DFT-r2SCAN gives SrAg2S2 [P-3m1, trigonal] a ratio of bulk modulus to shear modulus of 2.38, a longitudinal sound velocity of 4.15 km/s, a v_t of 2.16 km/s, a mean acoustic wave velocity of 2.41 km/s, a Debye temperature (Θ_D) of 255 K and an amorphous limit of the lattice thermal conductivity of 0.59 W/(m K).
DFT-r2SCAN predicts that Zr2WMn3 [R-3m, rhombohedral] (remark: metallic, and in good metals electrons carry most of the heat) has a ratio of bulk modulus to shear modulus of 1.88, a longitudinal sound velocity of 5.14 km/s, a v_t of 2.87 km/s, a mean acoustic wave velocity of 3.19 km/s, a Debye temperature (Θ_D) of 377 K and an amorphous limit of the lattice thermal conductivity of 0.95 W/(m K).
DFT-r2SCAN predicts that Ca4Zn2In [R-3m, rhombohedral] (remark: metallic, and in good metals electrons carry most of the heat) has a ratio of bulk modulus to shear modulus of 1.83, a longitudinal sound velocity of 3.77 km/s, a v_t of 2.12 km/s, a mean acoustic wave velocity of 2.36 km/s, a Debye temperature (Θ_D) of 229 K and an amorphous limit of the lattice thermal conductivity of 0.47 W/(m K).
DFT-r2SCAN gives La6Al2N [Fm-3m, cubic] (remark: metallic, and in good metals electrons carry most of the heat) a ratio of bulk modulus to shear modulus of 1.99, a longitudinal sound velocity of 3.48 km/s, a v_t of 1.91 km/s, a mean acoustic wave velocity of 2.13 km/s, a Debye temperature (Θ_D) of 207 K and an amorphous limit of the lattice thermal conductivity of 0.43 W/(m K).
DFT-r2SCAN predicts that La4ZnAl [C2/m, monoclinic] (remark: metallic, and in good metals electrons carry most of the heat) has a ratio of bulk modulus to shear modulus of 1.69, a longitudinal sound velocity of 3.35 km/s, a v_t of 1.92 km/s, a mean acoustic wave velocity of 2.14 km/s, a Debye temperature (Θ_D) of 203 K and an amorphous limit of the lattice thermal conductivity of 0.41 W/(m K).
r2SCAN+rVV10 predicts that Tl2O [R-3m] has a ratio of bulk modulus to shear modulus of 2.11, a longitudinal sound velocity of 2.14 km/s, a v_t of 1.15 km/s, a mean acoustic wave velocity of 1.28 km/s, a Debye temperature (Θ_D) of 135 K and an amorphous limit of the lattice thermal conductivity of 0.31 W/(m K).
r2SCAN+rVV10 gives PtGeSe4 [C2/m, monoclinic] a ratio of bulk modulus to shear modulus of 1.55, a longitudinal sound velocity of 3.38 km/s, a v_t of 1.99 km/s, a mean acoustic wave velocity of 2.20 km/s, a Debye temperature (Θ_D) of 233 K and an amorphous limit of the lattice thermal conductivity of 0.52 W/(m K).
DFT-r2SCAN gives Sc2RhAl [P4/mmm, tetragonal] (remark: metallic, and in good metals electrons carry most of the heat) a ratio of bulk modulus to shear modulus of 2.64, a longitudinal sound velocity of 5.57 km/s, a v_t of 2.79 km/s, a mean acoustic wave velocity of 3.13 km/s, a Debye temperature (Θ_D) of 356 K and an amorphous limit of the lattice thermal conductivity of 0.90 W/(m K).
r2SCAN+rVV10 gives C7H6FNO [P21/c, monoclinic] a ratio of bulk modulus to shear modulus of 2.30, a longitudinal sound velocity of 3.64 km/s, a v_t of 1.91 km/s, a mean acoustic wave velocity of 2.14 km/s, a Debye temperature (Θ_D) of 299 K and an amorphous limit of the lattice thermal conductivity of 0.92 W/(m K).
DFT-r2SCAN predicts that Pd3Bi [Pmmn, orthorhombic] (remark: metallic, and in good metals electrons carry most of the heat) has a ratio of bulk modulus to shear modulus of 5.59, a longitudinal sound velocity of 3.66 km/s, a v_t of 1.39 km/s, a mean acoustic wave velocity of 1.58 km/s, a Debye temperature (Θ_D) of 182 K and an amorphous limit of the lattice thermal conductivity of 0.54 W/(m K).
r2SCAN+rVV10 predicts that EuGeS3 [P-1, triclinic] has a ratio of bulk modulus to shear modulus of 1.75, a longitudinal sound velocity of 3.76 km/s, a v_t of 2.14 km/s, a mean acoustic wave velocity of 2.38 km/s, a Debye temperature (Θ_D) of 244 K and an amorphous limit of the lattice thermal conductivity of 0.53 W/(m K).
DFT-r2SCAN gives Ba2RhAgGa [P4/nmm, tetragonal] (remark: metallic, and in good metals electrons carry most of the heat) a ratio of bulk modulus to shear modulus of 1.82, a longitudinal sound velocity of 2.65 km/s, a v_t of 1.49 km/s, a mean acoustic wave velocity of 1.66 km/s, a Debye temperature (Θ_D) of 155 K and an amorphous limit of the lattice thermal conductivity of 0.31 W/(m K).
DFT-r2SCAN predicts that VPd3Pt3 [P63/m, hexagonal] (remark: metallic, and in good metals electrons carry most of the heat) has a ratio of bulk modulus to shear modulus of 3.30, a longitudinal sound velocity of 4.61 km/s, a v_t of 2.14 km/s, a mean acoustic wave velocity of 2.41 km/s, a Debye temperature (Θ_D) of 293 K and an amorphous limit of the lattice thermal conductivity of 0.82 W/(m K).
DFT-r2SCAN predicts that AgCu3S2 [Ibam, orthorhombic] has a ratio of bulk modulus to shear modulus of 9.37, a longitudinal sound velocity of 3.53 km/s, a v_t of 1.08 km/s, a mean acoustic wave velocity of 1.23 km/s, a Debye temperature (Θ_D) of 137 K and an amorphous limit of the lattice thermal conductivity of 0.44 W/(m K).
DFT-r2SCAN predicts that LiYbAs [Pnma, orthorhombic] has a ratio of bulk modulus to shear modulus of 1.27, a longitudinal sound velocity of 3.69 km/s, a v_t of 2.28 km/s, a mean acoustic wave velocity of 2.52 km/s, a Debye temperature (Θ_D) of 277 K and an amorphous limit of the lattice thermal conductivity of 0.63 W/(m K).
DFT-r2SCAN predicts that CaCu2Sn2 [C2/m, monoclinic] (remark: metallic, and in good metals electrons carry most of the heat) has a ratio of bulk modulus to shear modulus of 2.21, a longitudinal sound velocity of 4.17 km/s, a v_t of 2.22 km/s, a mean acoustic wave velocity of 2.48 km/s, a Debye temperature (Θ_D) of 267 K and an amorphous limit of the lattice thermal conductivity of 0.63 W/(m K).